Calculated properties

bare tungsten(110), MoCl5 adsorbed on a full inhibitor layer of benzenethiol (bound by PhSH → C6H5S* + ½ H2; 2.0 per nm²), less one molecule per cell,, lateral cell area: 1.48 nm²
functional: r²SCAN+rVV10
shortest adsorbate–surface Mo–W distance (Mo of the adsorbate, W of the surface): 2.77 Å
elevation of the precursor's Mo above the highest non-hydrogen atom of the undisturbed layer: 0.0 Å
total Bader charge of the adsorbed molecule: -1.89 e